Simulation summary

Q: What does r2SCAN+rVV10 give for Na5P3O10·6H2O (P-1)?
A: The dE_g/dP is 110 meV/GPa, the computed band gap volume deformation potential is -4.12 eV, the computed direct band gap deformation potential ∂E_g,dir/∂ln V is -4.09 eV and the inverse volume compressibility is 37.5 GPa.

Task: estimate the r2SCAN meta-GGA result for FeGa2S4 (I-4).
Answer: dE_g/dP -12.2 meV/GPa, computed band gap volume deformation potential 0.58 eV, computed direct band gap deformation potential ∂E_g,dir/∂ln V 0.48 eV, d(log moment)/d(log volume) 0.05 and inverse volume compressibility 47.8 GPa

Task: estimate the r2SCAN+U result for orthorhombic TiK2F5 (Pnma, orthorhombic).
Answer: dE_g/dP 3.3 meV/GPa, computed band gap volume deformation potential -0.13 eV, computed direct band gap deformation potential ∂E_g,dir/∂ln V -0.13 eV, d(log moment)/d(log volume) 0.03 and inverse volume compressibility 39.5 GPa

Task: estimate the r2SCAN+rVV10 result for orthorhombic ScTlP2S6 (Fdd2, orthorhombic).
Answer: dE_g/dP -141 meV/GPa, computed band gap volume deformation potential 1.91 eV, computed direct band gap deformation potential ∂E_g,dir/∂ln V 2.04 eV and inverse volume compressibility 13.5 GPa

Task: estimate the r2SCAN+rVV10 result for tetragonal CdAs2 (P41212, tetragonal).
Answer: dE_g/dP 53.9 meV/GPa, computed band gap volume deformation potential -2.84 eV, computed direct band gap deformation potential ∂E_g,dir/∂ln V -2.75 eV and inverse volume compressibility 52.7 GPa

Q: What does r2SCAN meta-GGA give for YCu3S3 (R-3)?
A: The dE_g/dP is -10.6 meV/GPa, the computed band gap volume deformation potential is 0.88 eV, the computed direct band gap deformation potential ∂E_g,dir/∂ln V is -2.39 eV and the inverse volume compressibility is 83.7 GPa.

Task: estimate the r2SCAN+rVV10 result for orthorhombic InNaK2P2 (Ibam, orthorhombic).
Answer: dE_g/dP 127 meV/GPa, computed band gap volume deformation potential -3.57 eV, computed direct band gap deformation potential ∂E_g,dir/∂ln V -3.84 eV and inverse volume compressibility 28.2 GPa

Task: estimate the r2SCAN meta-GGA result for tetragonal CrY2O6 (I-42m, tetragonal).
Answer: dE_g/dP -1.2 meV/GPa, computed band gap volume deformation potential 0.16 eV, computed direct band gap deformation potential ∂E_g,dir/∂ln V 1.49 eV and inverse volume compressibility 134 GPa

Task: estimate the r2SCAN+rVV10 result for orthorhombic PtTl2Br2Cl2 (Pmm2, orthorhombic).
Answer: dE_g/dP -196 meV/GPa, computed band gap volume deformation potential 3.76 eV and inverse volume compressibility 19.1 GPa

Q: What does r2SCAN meta-GGA give for monoclinic NbMg2N3 (C2/c, monoclinic)?
A: The dE_g/dP is -3.4 meV/GPa, the computed band gap volume deformation potential is 0.53 eV, the computed direct band gap deformation potential ∂E_g,dir/∂ln V is -0.17 eV and the inverse volume compressibility is 155 GPa.

Q: What does r2SCAN+U give for monoclinic Co7Sb2O12 (C2, monoclinic)?
A: The dE_g/dP is 7.3 meV/GPa, the computed band gap volume deformation potential is -1.15 eV, the computed direct band gap deformation potential ∂E_g,dir/∂ln V is -0.74 eV, the d(log moment)/d(log volume) is 0.11 and the inverse volume compressibility is 158 GPa.

Q: What does r2SCAN+rVV10 give for Pb2O3 (Cmcm)?
A: The dE_g/dP is 0.6 meV/GPa, the computed band gap volume deformation potential is -0.05 eV, the computed direct band gap deformation potential ∂E_g,dir/∂ln V is -0.87 eV and the inverse volume compressibility is 81.6 GPa.

Q: What does r2SCAN meta-GGA give for orthorhombic Sn3B3O7F (Pna21, orthorhombic)?
A: The dE_g/dP is -192 meV/GPa, the computed band gap volume deformation potential is 5.01 eV, the computed direct band gap deformation potential ∂E_g,dir/∂ln V is 5.09 eV and the inverse volume compressibility is 26.1 GPa.

Q: What does r2SCAN meta-GGA give for cubic SnZrCaBaO6 (F-43m, cubic)?
A: The dE_g/dP is 56.5 meV/GPa, the computed band gap volume deformation potential is -9.42 eV, the computed direct band gap deformation potential ∂E_g,dir/∂ln V is -9.42 eV and the inverse volume compressibility is 167 GPa.

Q: What does r2SCAN+U give for tetragonal Cr2InCaO8 (I-4m2, tetragonal)?
A: The dE_g/dP is -36.4 meV/GPa, the computed band gap volume deformation potential is 3.47 eV, the computed direct band gap deformation potential ∂E_g,dir/∂ln V is 3.25 eV, the d(log moment)/d(log volume) is 0.27 and the inverse volume compressibility is 95.2 GPa.

Task: estimate the r2SCAN+rVV10 result for C9H9Br2CuN2 (C2/m).
Answer: dE_g/dP 17.8 meV/GPa, computed band gap volume deformation potential -0.28 eV, computed direct band gap deformation potential ∂E_g,dir/∂ln V -0.73 eV and inverse volume compressibility 16.0 GPa

Task: estimate the r2SCAN+rVV10 result for orthorhombic GeAsSe (Pnna, orthorhombic).
Answer: dE_g/dP -76.2 meV/GPa, computed band gap volume deformation potential 1.72 eV, computed direct band gap deformation potential ∂E_g,dir/∂ln V 2.85 eV and inverse volume compressibility 22.5 GPa

Q: What does r2SCAN+rVV10 give for monoclinic MnPS3 (C2/m, monoclinic)?
A: The dE_g/dP is -96.5 meV/GPa, the computed band gap volume deformation potential is 2.57 eV, the computed direct band gap deformation potential ∂E_g,dir/∂ln V is 2.19 eV, the d(log moment)/d(log volume) is 0.08 and the inverse volume compressibility is 26.6 GPa.

Q: What does r2SCAN meta-GGA give for tetragonal TiZr3O8 (I-42m, tetragonal)?
A: The dE_g/dP is 5.4 meV/GPa, the computed band gap volume deformation potential is -1.06 eV, the computed direct band gap deformation potential ∂E_g,dir/∂ln V is -1.97 eV and the inverse volume compressibility is 198 GPa.

Q: What does r2SCAN+rVV10 give for monoclinic In2Li2SiSe6 (Cc, monoclinic)?
A: The dE_g/dP is -18.1 meV/GPa, the computed band gap volume deformation potential is 0.50 eV, the computed direct band gap deformation potential ∂E_g,dir/∂ln V is 0.50 eV and the inverse volume compressibility is 27.9 GPa.

Task: estimate the r2SCAN meta-GGA result for rhombohedral PdMgO3 (R3c, rhombohedral).
Answer: dE_g/dP 12.5 meV/GPa, computed band gap volume deformation potential -2.33 eV, computed direct band gap deformation potential ∂E_g,dir/∂ln V -2.33 eV and inverse volume compressibility 187 GPa

Task: estimate the r2SCAN meta-GGA result for Na2Nb4O11 (Cc).
Answer: dE_g/dP -4.3 meV/GPa, computed band gap volume deformation potential 0.54 eV and inverse volume compressibility 125 GPa

Task: estimate the r2SCAN+rVV10 result for cubic VAg3S4 (P-43m, cubic).
Answer: dE_g/dP 36.0 meV/GPa, computed band gap volume deformation potential -0.97 eV, computed direct band gap deformation potential ∂E_g,dir/∂ln V -1.30 eV and inverse volume compressibility 27.0 GPa

Task: estimate the r2SCAN meta-GGA result for orthorhombic Ru2BiYO7 (Imma, orthorhombic).
Answer: dE_g/dP -10.0 meV/GPa, computed band gap volume deformation potential 1.88 eV, computed direct band gap deformation potential ∂E_g,dir/∂ln V 1.11 eV, d(log moment)/d(log volume) 0.63 and inverse volume compressibility 188 GPa